DFT results

Ti0.8Mg0.2O1.8 on a 4H-SiC substrate by r2SCAN with hybrid band edges (remark: a learned potential made the glass) -> valence band offset E_v(semiconductor) − E_v(insulator) 2.167 eV
HfN(100) contact on PbS(100) by r2SCAN+rVV10 with HSE06 band edges (remark: this method failed a lab check: a barrier's change between two metals on one substrate) -> φ_Bp 0.27 eV
Zn3Ta on amorphous SiO2 by r2SCAN with HSE06 band edges (remark: a learned potential made the glass; doubtful) -> φ_Bp 5.076 eV
interface between AuTi and SiO2 by r2SCAN with HSE06 band edges (remark: a learned potential made the glass; doubtful) -> φ_Bp 5.104 eV
interface between CrCu and HfO2 by r2SCAN with HSE06 band edges (remark: a learned potential made the glass; doubtful) -> φ_Bp 3.927 eV
interface between crystalline Hf3YN4 and HfSiO4, interfacial oxygen 7 nm⁻² by r2SCAN with HSE06 band edges (remark: a learned potential made the glass; doubtful) -> φ_Bp 4.07 eV
interface between Co3Mg and ZrO2 by r2SCAN with HSE06 band edges (remark: a learned potential made the glass; doubtful) -> φ_Bp 4.328 eV
amorphous Y0.9Ti0.1O1.55 on GaN by r2SCAN with hybrid band edges (remark: a learned potential made the glass) -> valence band offset E_v(semiconductor) − E_v(insulator) 0.994 eV
interface between crystalline WN and HfSiO4, interfacial oxygen 4.5 nm⁻² by r2SCAN with HSE06 band edges (remark: a learned potential made the glass; doubtful) -> φ_Bp 3.849 eV
Y3Zn on amorphous ZrO2 by r2SCAN with HSE06 band edges (remark: a learned potential made the glass; doubtful) -> φ_Bp 4.286 eV
crystalline Ti3AlN4 on amorphous ZrO2 with 7 O/nm² between them by r2SCAN with HSE06 band edges (remark: a learned potential made the glass; doubtful) -> φ_Bp 2.907 eV
monolayer Bi2Se3 on As(0001) by r2SCAN+rVV10 with HSE06 band edges (remark: this method failed a lab check: a barrier's change between two contacts, against spectra) -> φ_Bp 1.628 eV